Simulation summary

Nb_Pd in a-Pd80Si20, site average by r²SCAN (remark: not checked against measurements; a learned potential made the glass; some hops differ from the host atom's; sites were chosen for an easy hop of the host's atom) -> solute–vacancy binding energy for an adjacent Pd vacancy (positive = attraction) -0.08 eV